HexSH adsorbed on bare α-MoO3(010), molecular adsorption, coverage 0.77 nm⁻² by r²SCAN+rVV10 (remark: the gap nearly closes, so it's sensitive to the cell and method) -> shortest nonbonded S···O distance between adsorbate S and surface O 3.22 angstrom